compound  system  method  remark  bond dissociation energy at 0 K [eV]
gas-phase dissociation Ga(CH2Ph)Cl2 → GaCl2 + CH2Ph  -  ωB97M-V//ωB97X-D3(BJ)  not checked against measurements  2.66
gas-phase dissociation SiH2(NEtMe) → SiH2 + NEtMe  -  PBE0-D3(BJ)//ωB97X-D3(BJ)  not checked against measurements  3.04
SiH3Cl → SiH2Cl + H (gas phase)  -  B2GP-PLYP-D3(BJ)//ωB97X-D3(BJ)  not checked against measurements  3.81
gas-phase dissociation SnCl3(OtBu) → SnCl2(OtBu) + Cl  -  ωB97M-V//ωB97X-D3(BJ)  not checked against measurements  3.62
gas-phase dissociation CF3CF=CH2 → CF3 + CH2=CF  parent molecule: 2,3,3,3-tetrafluoropropene  ωB97M-V//ωB97X-D3(BJ)  not checked against measurements  4.66
gas-phase dissociation SiH2(NMe2) → SiH2 + NMe2  -  r2SCAN-D4//ωB97X-D3(BJ)  not checked against measurements  3.10
gas-phase atomization of HCl to Cl + H  -  r2SCAN-D4//ωB97X-D3(BJ)  not checked against measurements  4.35
gas-phase dissociation ZrCl2(NEt2) → ZrCl(NEt2) + Cl  -  ωB97M-V//ωB97X-D3(BJ)  not checked against measurements; a ground state's spin is unsure  5.46
MoCl2Br3 → MoClBr3 + Cl (gas phase)  -  PBE0-D3(BJ)//ωB97X-D3(BJ)  not checked against measurements  1.84
ReO2Cl2 → ReO2Cl + Cl (gas phase)  -  B2GP-PLYP-D3(BJ)//ωB97X-D3(BJ)  not checked against measurements  3.22
the gas-phase dissociation Ir(allyl)(CO) → Ir(allyl) + CO  -  PBE0-D3(BJ)//ωB97X-D3(BJ)  not checked against measurements  2.77
the gas-phase dissociation InMe(dmp) → In(dmp) + CH3  dmp: 3-dimethylaminopropyl  PBE0-D3(BJ)//ωB97X-D3(BJ)  not checked against measurements  1.26
the gas-phase dissociation tBu-dad → (CH3)3CNCH + (CH3)3CNCH  parent molecule: 1,4-di-tert-butyl-1,4-diazabutadiene  ωB97M-V//ωB97X-D3(BJ)  not checked against measurements  3.80
bond scission in a free IrO2(OH)2 molecule to form IrO2(OH) and OH  -  B2GP-PLYP-D3(BJ)//ωB97X-D3(BJ)  not checked against measurements  1.35
gas-phase dissociation GeMe3(OH) → GeMe3 + OH  -  CCSD(T)//ωB97X-D3(BJ)  not checked against measurements  4.64
gas-phase dissociation BF3(NHMe2) → BF2(NHMe2) + F  -  PBE0-D3(BJ)//ωB97X-D3(BJ)  not checked against measurements  7.14
the gas-phase dissociation Si(OtBu)3 → Si(OtBu)2 + OtBu  -  B2GP-PLYP-D3(BJ)//ωB97X-D3(BJ)  not checked against measurements  3.05
SeCl4 → SeCl3 + Cl (gas phase)  -  CCSD(T)//ωB97X-D3(BJ)  not checked against measurements  1.87
gas-phase dissociation InMe3(NMe3) → InMe3 + NMe3  -  PBE0-D3(BJ)//ωB97X-D3(BJ)  not checked against measurements  0.77
bond scission in a free SiH3(NC4H8) molecule to form SiH3 and NC4H8  ligand: pyrrolidino  B2GP-PLYP-D3(BJ)//ωB97X-D3(BJ)  not checked against measurements  3.77
gas-phase dissociation Mg(OMe)2 → Mg(OMe) + OCH3  -  PBE0-D3(BJ)//ωB97X-D3(BJ)  not checked against measurements  3.74
the gas-phase dissociation Ca(allyl) → Ca + allyl  -  B2GP-PLYP-D3(BJ)//ωB97X-D3(BJ)  not checked against measurements  1.47
H2O2 → HO2 + H (gas phase)  parent molecule: hydrogen peroxide  CCSD(T)//ωB97X-D3(BJ)  not checked against measurements  3.67
gas-phase dissociation n-C6H14 → nPr + nPr  parent molecule: hexane  ωB97M-V//ωB97X-D3(BJ)  not checked against measurements  3.73